Simulation summary

- Bi2ZnMgPd8Mn4 in C2/m: HISS magnetic moment per atom 1.2 μB/atom
- GeC in P3m1, on the lattice of SiC: MS-PBEl theoretical direct band gap 3.816 eV